gallium zinc oxide (amorphous, 2 Ga per 1 Zn), Ga atom (neighbours O at 1.85, 1.88, 1.91 and 1.97 Å; nearest metal Ga at 3.08 Å; 3.93 Å from the defect) at an O vacancy (charge +1; the missing O was bonded to 3 Ga; nearest metals Ga at 1.6 Å, Ga at 1.8 Å, Ga at 1.9 Å, Ga at 3.3 Å and Zn at 3.5 Å)
functional: HSE06 on r²SCAN geometries
remark: not checked against measurements; a learned potential made the glass; it may ionize in a larger cell; this method's Ga and In couplings were 30 to 70% too small in two measured radicals; the isotropic part lacks core polarization; this form is never the stable one in HSE06
Ga-69 isotropic HFCC: 219 MHz
⁶⁹Ga principal hyperfine coupling (smallest in magnitude): 215 MHz
⁶⁹Ga HFC tensor principal value of intermediate magnitude: 216 MHz
principal value of A(⁶⁹Ga) with the largest magnitude: 228 MHz

gallium zinc oxide (amorphous, 5 Ga per 1 Zn), Ga atom (neighbours O at 1.85, 1.89 and 1.91 Å; nearest metal Ga at 3.04 Å; 1.89 Å from the defect) with the most spin in its sphere at an O vacancy (charge +1; the missing O was bonded to 2 Ga and 1 Zn; nearest metals Ga at 1.9 Å, Ga at 2.0 Å, Zn at 2.5 Å, Ga at 3.0 Å and Ga at 3.2 Å)
functional: LAK on r²SCAN geometries
remark: not checked against measurements; a learned potential made the glass; the isotropic part lacks core polarization; this form is never the stable one in HSE06
Ga-69 isotropic HFCC: 2009 MHz
⁶⁹Ga principal hyperfine coupling (smallest in magnitude): 1945 MHz
⁶⁹Ga HFC tensor principal value of intermediate magnitude: 1950 MHz
principal value of A(⁶⁹Ga) with the largest magnitude: 2130 MHz

amorphous In-Ga-Zn-O (In:Ga:Zn = 1:4:1), Ga atom (neighbours O at 1.87, 1.88, 1.89, 1.99 and 2.12 Å; nearest metal Zn at 2.88 Å; 2.62 Å from the defect) at interstitial H (charge 0; as H on metal; nearest metals Zn at 2.0 Å, Ga at 2.1 Å, Ga at 2.6 Å, Ga at 2.9 Å and Ga at 3.2 Å)
functional: LAK on r²SCAN geometries
remark: a learned potential made the glass; the isotropic part lacks core polarization; this form is never the stable one in HSE06
Ga-69 isotropic HFCC: -31.4 MHz
⁶⁹Ga principal hyperfine coupling (smallest in magnitude): -30.6 MHz
⁶⁹Ga HFC tensor principal value of intermediate magnitude: -31.0 MHz
principal value of A(⁶⁹Ga) with the largest magnitude: -32.6 MHz

gallium zinc oxide (amorphous, 1 Ga per 2 Zn), Ga atom (neighbours O at 1.85, 1.87 and 1.95 Å; nearest metal Zn at 2.81 Å; 1.97 Å from the defect) with the most spin in its sphere at an O vacancy holding one H (charge 0; as H on metal; the missing O was bonded to 2 Ga and 1 Zn; nearest metals Zn at 1.9 Å, Ga at 2.0 Å, Ga at 2.0 Å, Zn at 2.5 Å and Ga at 3.3 Å)
functional: r2SCAN
remark: not checked against measurements; a learned potential made the glass; it may ionize in a larger cell; this method's Ga and In couplings were 30 to 70% too small in two measured radicals; the isotropic part lacks core polarization; this form is never the stable one in HSE06
Ga-69 isotropic HFCC: 2343 MHz
⁶⁹Ga principal hyperfine coupling (smallest in magnitude): 2272 MHz
⁶⁹Ga HFC tensor principal value of intermediate magnitude: 2277 MHz
principal value of A(⁶⁹Ga) with the largest magnitude: 2481 MHz

InGaZnO4 (amorphous), Ga atom (neighbours O at 1.83, 1.85 and 1.89 Å; nearest metal Ga at 3.10 Å; 2.04 Å from the defect) with the most spin in its sphere at an O vacancy (charge +1; the missing O was bonded to 1 In and 3 Ga; nearest metals Ga at 2.0 Å, Ga at 2.3 Å, Ga at 2.4 Å, In at 2.5 Å and Ga at 3.7 Å)
functional: HSE06 on r²SCAN geometries
remark: not checked against measurements; a learned potential made the glass; it may ionize in a larger cell; this method's Ga and In couplings were 30 to 70% too small in two measured radicals; the isotropic part lacks core polarization; this form is never the stable one in HSE06
Ga-69 isotropic HFCC: 2429 MHz
⁶⁹Ga principal hyperfine coupling (smallest in magnitude): 2361 MHz
⁶⁹Ga HFC tensor principal value of intermediate magnitude: 2362 MHz
principal value of A(⁶⁹Ga) with the largest magnitude: 2563 MHz

amorphous In-Ga-Zn-O (In:Ga:Zn = 1:3:6), Ga atom (neighbours O at 1.83, 1.84 and 1.88 Å; nearest metal Zn at 2.92 Å; 1.84 Å from the defect) with the most spin in its sphere at an O vacancy (charge +1; the missing O was bonded to 1 In, 1 Ga and 2 Zn; nearest metals Ga at 1.8 Å, In at 2.0 Å, Zn at 2.1 Å, Zn at 2.1 Å and Zn at 3.5 Å)
functional: HSE06 on r²SCAN geometries
remark: not checked against measurements; a learned potential made the glass; this method's Ga and In couplings were 30 to 70% too small in two measured radicals; the isotropic part lacks core polarization; this form is never the stable one in HSE06
Ga-69 isotropic HFCC: 1861 MHz
⁶⁹Ga principal hyperfine coupling (smallest in magnitude): 1794 MHz
⁶⁹Ga HFC tensor principal value of intermediate magnitude: 1795 MHz
principal value of A(⁶⁹Ga) with the largest magnitude: 1994 MHz

amorphous In-Ga-Zn oxide (In:Ga:Zn = 3:1:1), Ga atom (neighbours O at 1.83, 1.83 and 1.92 Å; nearest metal In at 3.05 Å; 1.63 Å from the defect) with the most spin in its sphere at an O vacancy (charge +1; the missing O was bonded to 2 In, 1 Ga and 1 Zn; nearest metals Ga at 1.6 Å, In at 2.2 Å, In at 2.3 Å, Zn at 2.6 Å and Ga at 3.2 Å)
functional: HSE06 on r²SCAN geometries
remark: not checked against measurements; a learned potential made the glass; the structure isn't a minimum in HSE06; it may ionize in a larger cell; this method's Ga and In couplings were 30 to 70% too small in two measured radicals; the isotropic part lacks core polarization; this form is never the stable one in HSE06
Ga-69 isotropic HFCC: 2222 MHz
⁶⁹Ga principal hyperfine coupling (smallest in magnitude): 2155 MHz
⁶⁹Ga HFC tensor principal value of intermediate magnitude: 2158 MHz
principal value of A(⁶⁹Ga) with the largest magnitude: 2351 MHz

amorphous In-Ga-Zn-O (In:Ga:Zn = 3:1:2), Ga atom (neighbours O at 1.85, 1.94, 1.97, 1.99 and 2.04 Å; nearest metal Ga at 2.84 Å; 4.25 Å from the defect) at an O vacancy holding one H (charge 0; as H on metal; the missing O was bonded to 3 In and 1 Ga; nearest metals Zn at 1.7 Å, Ga at 1.8 Å, In at 2.5 Å, Zn at 2.9 Å and Zn at 3.5 Å)
functional: HSE06 on r²SCAN geometries
remark: not checked against measurements; a learned potential made the glass; this method's Ga and In couplings were 30 to 70% too small in two measured radicals; the isotropic part lacks core polarization; this form is never the stable one in HSE06
Ga-69 isotropic HFCC: 45.7 MHz
⁶⁹Ga principal hyperfine coupling (smallest in magnitude): 43.9 MHz
⁶⁹Ga HFC tensor principal value of intermediate magnitude: 44.3 MHz
principal value of A(⁶⁹Ga) with the largest magnitude: 49.0 MHz

amorphous Ga-Zn oxide (Ga:Zn = 1:1), Ga atom (neighbours O at 1.77, 1.88, 1.90 and 1.92 Å; nearest metal Ga at 2.79 Å; 2.38 Å from the defect) at an O vacancy holding two H (charge +1; as two H on metals; the missing O was bonded to 2 Ga and 1 Zn; nearest metals Ga at 2.0 Å, Zn at 2.0 Å, Ga at 2.4 Å, Zn at 3.1 Å and Ga at 3.2 Å)
functional: r2SCAN
remark: a learned potential made the glass; the structure isn't a minimum in HSE06; this method's Ga and In couplings were 30 to 70% too small in two measured radicals; the isotropic part lacks core polarization; this form is never the stable one in HSE06
Ga-69 isotropic HFCC: -20.0 MHz
⁶⁹Ga principal hyperfine coupling (smallest in magnitude): -15.6 MHz
⁶⁹Ga HFC tensor principal value of intermediate magnitude: -21.7 MHz
principal value of A(⁶⁹Ga) with the largest magnitude: -22.7 MHz

Ga2O3 (amorphous), Ga atom (neighbours O at 1.91, 1.91, 1.93 and 2.00 Å; nearest metal Ga at 2.92 Å; 1.89 Å from the defect) with the most spin in its sphere at an O vacancy (charge +1; the missing O was bonded to 3 Ga; nearest metals Ga at 1.7 Å, Ga at 1.9 Å, Ga at 2.4 Å, Ga at 3.3 Å and Ga at 3.6 Å)
functional: LAK on r²SCAN geometries
remark: not checked against measurements; a learned potential made the glass; the isotropic part lacks core polarization; this form is never the stable one in HSE06
Ga-69 isotropic HFCC: 1100 MHz
⁶⁹Ga principal hyperfine coupling (smallest in magnitude): 1062 MHz
⁶⁹Ga HFC tensor principal value of intermediate magnitude: 1063 MHz
principal value of A(⁶⁹Ga) with the largest magnitude: 1177 MHz

amorphous In-Ga-Zn oxide (In:Ga:Zn = 1:2:1), Ga atom (neighbours O at 1.87, 1.87, 1.88 and 1.93 Å; nearest metal Ga at 3.05 Å; 4.06 Å from the defect) at an O vacancy (charge +1; the missing O was bonded to 1 In and 2 Ga; nearest metals Ga at 1.7 Å, In at 2.0 Å, Ga at 2.4 Å, Zn at 2.7 Å and Ga at 3.6 Å)
functional: HSE06 on r²SCAN geometries
remark: not checked against measurements; a learned potential made the glass; this method's Ga and In couplings were 30 to 70% too small in two measured radicals; the isotropic part lacks core polarization; this form is never the stable one in HSE06
Ga-69 isotropic HFCC: 54.9 MHz
⁶⁹Ga principal hyperfine coupling (smallest in magnitude): 52.8 MHz
⁶⁹Ga HFC tensor principal value of intermediate magnitude: 53.0 MHz
principal value of A(⁶⁹Ga) with the largest magnitude: 58.9 MHz

amorphous In-Ga-Zn-O (In:Ga:Zn = 2:1:1), Ga atom (neighbours O at 1.79, 1.80 and 1.82 Å; nearest metal In at 2.96 Å; 1.85 Å from the defect) at an O vacancy (charge +1; the missing O was bonded to 2 In and 1 Ga; nearest metals Ga at 1.8 Å, In at 2.1 Å, In at 2.4 Å, In at 2.8 Å and Ga at 3.4 Å)
functional: LAK on r²SCAN geometries
remark: not checked against measurements; a learned potential made the glass; the isotropic part lacks core polarization; this form is never the stable one in HSE06
Ga-69 isotropic HFCC: 257 MHz
⁶⁹Ga principal hyperfine coupling (smallest in magnitude): 214 MHz
⁶⁹Ga HFC tensor principal value of intermediate magnitude: 217 MHz
principal value of A(⁶⁹Ga) with the largest magnitude: 340 MHz

indium gallium oxide (amorphous, 1 In per 5 Ga), Ga atom (neighbours O at 1.84, 1.90, 1.91 and 2.18 Å; nearest metal Ga at 2.69 Å; 1.83 Å from the defect) with the most spin in its sphere at an O vacancy (charge +1; the missing O was bonded to 3 Ga; nearest metals Ga at 1.2 Å, Ga at 1.8 Å, Ga at 3.3 Å, Ga at 3.6 Å and Ga at 3.6 Å)
functional: LAK on r²SCAN geometries
remark: not checked against measurements; a learned potential made the glass; the isotropic part lacks core polarization; this form is never the stable one in HSE06
Ga-69 isotropic HFCC: 1655 MHz
⁶⁹Ga principal hyperfine coupling (smallest in magnitude): 1605 MHz
⁶⁹Ga HFC tensor principal value of intermediate magnitude: 1608 MHz
principal value of A(⁶⁹Ga) with the largest magnitude: 1752 MHz

indium gallium oxide (amorphous, 1 In per 2 Ga), Ga atom (neighbours O at 1.83, 1.91, 1.99, 2.02 and 2.11 Å; nearest metal Ga at 2.98 Å; 2.09 Å from the defect) at an O vacancy (charge +1; the missing O was bonded to 1 In and 3 Ga; nearest metals In at 2.0 Å, Ga at 2.1 Å, Ga at 2.2 Å, Ga at 2.4 Å and Ga at 3.1 Å)
functional: HSE06 on r²SCAN geometries
remark: not checked against measurements; a learned potential made the glass; this method's Ga and In couplings were 30 to 70% too small in two measured radicals; the isotropic part lacks core polarization; this form is never the stable one in HSE06
Ga-69 isotropic HFCC: 188 MHz
⁶⁹Ga principal hyperfine coupling (smallest in magnitude): 180 MHz
⁶⁹Ga HFC tensor principal value of intermediate magnitude: 180 MHz
principal value of A(⁶⁹Ga) with the largest magnitude: 203 MHz

amorphous In-Ga-Zn-O (In:Ga:Zn = 1:3:2), Ga atom (neighbours O at 1.84, 1.85 and 1.87 Å; nearest metal Ga at 2.59 Å; 1.94 Å from the defect) with the most spin in its sphere at an O vacancy holding one H (charge 0; as H on metal; the missing O was bonded to 2 Ga and 1 Zn; nearest metals Ga at 1.6 Å, Ga at 1.9 Å, Zn at 2.2 Å, Ga at 3.2 Å and Ga at 3.3 Å)
functional: r2SCAN
remark: not checked against measurements; a learned potential made the glass; this method's Ga and In couplings were 30 to 70% too small in two measured radicals; the isotropic part lacks core polarization; this form is never the stable one in HSE06
Ga-69 isotropic HFCC: 2181 MHz
⁶⁹Ga principal hyperfine coupling (smallest in magnitude): 2106 MHz
⁶⁹Ga HFC tensor principal value of intermediate magnitude: 2108 MHz
principal value of A(⁶⁹Ga) with the largest magnitude: 2327 MHz

amorphous In-Ga-Zn-O (In:Ga:Zn = 1:1:2), Ga atom (neighbours O at 1.81, 1.82 and 1.85 Å; nearest metal Zn at 3.08 Å; 2.2 Å from the defect) at an O vacancy (charge +1; the missing O was bonded to 2 Ga and 1 Zn; nearest metals Ga at 1.7 Å, Ga at 2.2 Å, Ga at 3.1 Å, Zn at 3.3 Å and Zn at 3.4 Å)
functional: HSE06 on r²SCAN geometries
remark: not checked against measurements; a learned potential made the glass; this method's Ga and In couplings were 30 to 70% too small in two measured radicals; the isotropic part lacks core polarization; this form is never the stable one in HSE06
Ga-69 isotropic HFCC: 641 MHz
⁶⁹Ga principal hyperfine coupling (smallest in magnitude): 601 MHz
⁶⁹Ga HFC tensor principal value of intermediate magnitude: 603 MHz
principal value of A(⁶⁹Ga) with the largest magnitude: 719 MHz